[r2SCAN] SrIrPdGaSn [#129]: real part of the relative permittivity at 633 nm = -5.4, imaginary part of the dielectric function at 633 nm = 15
[r2SCAN] Ca2LaSiN [P4/mmm]: real part of the relative permittivity at 633 nm = 9.8, imaginary part of the dielectric function at 633 nm = 8.1
[r2SCAN] Ni₃In₂Sn [#191]: real part of the relative permittivity at 633 nm = -6.6, imaginary part of the dielectric function at 633 nm = 13
[r2SCAN] BaScGa [#129]: real part of the relative permittivity at 633 nm = 1.9, imaginary part of the dielectric function at 633 nm = 18